First-principles data

Calculations on tetragonal Zn2RhO4 (space group P4122) with r²SCAN yield a ρλ product along the least favorable axis of 302 ×10⁻¹⁶ Ω m² and a spin polarization P of the electric current of -100 %.
With r²SCAN, we obtain for Mg5CrRh6 (space group Immm) a stiffness coefficient c11 of 240 GPa, a stiffness coefficient c12 of 103 GPa, a stiffness coefficient c13 of 72.5 GPa, a stiffness coefficient c22 of 210 GPa, a stiffness coefficient c23 of 98.6 GPa and a stiffness coefficient c33 of 243 GPa.
With r2SCAN+rVV10, we obtain for triclinic C4H8CuO6 (space group P-1) a stiffness coefficient c24 of -1.0 GPa, a stiffness coefficient c25 of 1.0 GPa, a stiffness coefficient c26 of 5.6 GPa, a stiffness coefficient c34 of 1.2 GPa, a stiffness coefficient c35 of 1.4 GPa and a stiffness coefficient c36 of -1.5 GPa.
Calculations on rhombohedral SrSnB2S6 (space group R-3) with r²SCAN yield a formation energy of -0.83 eV atom⁻¹.
Calculations on hexagonal CsYbSe2 (space group P63/mmc) with r2SCAN+rVV10 yield an ε1 at 633 nm of 4.1 and an imaginary permittivity ε″ at 633 nm of 0.61.
Calculations on monoclinic Nb6CP2 (space group C2/m) with r²SCAN (remark: metallic, and in good metals electrons carry most of the heat) yield a ratio of bulk modulus to shear modulus of 1.96, a longitudinal elastic wave velocity (vl) of 6.89 km/s, a shear wave velocity of 3.80 km/s, an average speed of sound of 4.23 km/s, a characteristic Debye temperature Θ of 509 K and a minimal lattice thermal conductivity (k_min) of 1.3 W m⁻¹ K⁻¹.
With r²SCAN, we obtain for orthorhombic Mg5Rh6Ge (space group Immm) a R(450 nm) of 50 %, a R(550 nm) of 51 %, a R(633 nm) of 57 % and a R(650 nm) of 56 %.
With r²SCAN, we obtain for tetragonal ZrIrCu2 (space group I4/mmm) a zirconium 4d occupation number per atom of 3.2, a band center ε_4d − EF of occupied Zr states of -3.42 eV, an iridium 5d occupation number per atom of 8.2, a band center ε_5d − EF of occupied Ir states of -3.10 eV, a copper 3d occupation number per atom of 9.7 and a band center ε_3d − EF of occupied Cu states of -3.26 eV.